Computed values

With HSE06+D3(BJ), we obtain for hexagonal Sb2Te (+2% (0001) biaxial strain) a calculated bandgap of 0.0 eV.

With PBEsol+D3(BJ), we obtain for Al2TeSe4 (I4/m) (-2% uniaxial strain along [110]) (remark: doubtful: the k-points may have missed a band edge, or a crossing of bands) a calculated bandgap of 1.4 eV.